At the vdW-DF-C09 level, Hg2Ga2S3Se (Cm, monoclinic) (remark: doubtful: it includes the strain energy of another functional's geometry) shows a formation energy of -0.5 eV atom⁻¹. According to DFT-HSE06, Pb3SnS2Se2 (Cmmm, orthorhombic) has a formation energy of -0.5 eV atom⁻¹. According to DFT-r2SCAN, ScAl5N6 (P3m1, trigonal) has a formation energy of -1.7 eV atom⁻¹. At the r2SCAN-L level, V3Si2Ge4 (C2, monoclinic) shows a formation energy of -0.1 eV atom⁻¹.